Computed values

[r2SCAN meta-GGA] CoNi2Pt (I-4m2): sizes of spin moments (with spin-orbit coupling, Co) = 2.06 μB, sizes of spin moments (with spin-orbit coupling, Ni) = 0.83 μB, sizes of spin moments (with spin-orbit coupling, Pt) = 0.40 μB, net spin moment (with spin-orbit coupling) = 3.85 μB per formula unit